DD-PBE0 on HSE06 geometries run on diamond cubic Si (Fd-3m), Fe on Si's site, charge -1, spin 5/2, about Td symmetry, nucleus: Si with 3 Si at 2.34 Å and 1 Fe at 2.39 Å, 2.39 Å from the atom with the most spin, mean of 4 alike finished: spin density integrated over the atom's Voronoi cell = 0.142 electrons